the reaction H2O* + Cl* → HCl* + OH* on Al/Ru-terminated RuAl(110)
functional: r2SCAN+rVV10//rev-vdW-DF2
remark: not checked against measurements; the slab's lower magnetic state isn't used
energy change of the surface reaction, each species adsorbed on its own: 0.84 eV